First-principles data

crystal, case, method, remark, differential reaction energy per molecule from 2.56 to 3.41 molecules/nm² (negative = favorable) [eV], differential reaction energy per molecule from 3.41 to 5.11 molecules/nm² (negative = favorable) [eV]
bare α-Al2O3(0001), "ordered monolayer of the carboxylic acid C13H26O2 (R-COOH → RCOO* + H*, R = dodecyl, H* on a surface anion)", BEEF-vdW on rev-vdW-DF2 geometries, "not checked against measurements; a small difference, which magnifies errors", -3.2, -1.6